Calculated properties

Crystal	System	Functional	Remark	Enthalpy at 298 K with respect to the infinitely separated reactants [kJ/mol]
the reactant complex of the gas-phase oxidative addition Pt(CH3)2 + N2H4 → Pt(CH3)2(NH2)2	singlet	PW6B95-D3(BJ)//ωB97X-D3(BJ)	not checked against measurements	-91.2
pre-reaction complex of the gas-phase reaction Si(CH3)3(OCH3) + Si(OH)(OSiH3)3 → Si(OH)(CH3)3 + Si(OCH3)(OSiH3)3	singlet; second reactant: a molecular model of a lone silanol; surface modeled: silica	r2SCAN-D4//ωB97X-D3(BJ)	not checked against measurements	-42.5
reactant complex of the gas-phase oxidative addition Rh(acac) + SiH2Cl2 → RhH(SiHCl2)(acac)	triplet; acac: acetylacetonate	ωB97M-V//ωB97X-D3(BJ)	not checked against measurements; a ground state's spin is unsure	-70.5
reactant complex of the gas-phase abstraction Rh(acac)(cod) + H → Rh(CH3C(O)CHC(CH2)O)(cod) + H2	doublet; acac: acetylacetonate, cod: 1,5-cyclooctadiene	ωB97M-V//ωB97X-D3(BJ)	not checked against measurements	-103.2
reactant complex of the gas-phase ligand exchange ScCp2Cl + BH3 → ScHCp2 + BH2Cl	spin-zero state	PW6B95-D3(BJ)//ωB97X-D3(BJ)	not checked against measurements	-69.8
the reactant complex of the gas-phase abstraction Ir(MeCp)(cod) + CH3 → Ir(cyclo[C(CH2)CHCHCHCH])(cod) + CH4	doublet; cod: 1,5-cyclooctadiene	PW6B95-D3(BJ)//ωB97X-D3(BJ)	not checked against measurements	-8.5
product complex of the vapor-phase ligand redistribution WOF4 + AlH(CH3)2 → WH(O)F3 + Al(CH3)2F	spin-zero state	PBE0-D3(BJ)//ωB97X-D3(BJ) (ωB97X-V for some structures)	not checked against measurements	-165.4
pre-reaction adduct of HN(CH3)2 with the NHSiH2NHSiH2 ring en route to CH3N(CH3)SiH2NHSiH2NH2 in the gas phase	singlet; second reactant: a molecular model of a silazane ring of two Si; surface modeled: silicon nitride	ωB97M-V//ωB97X-D3(BJ)	not checked against measurements; a structure keeps a stray imaginary mode	-32.8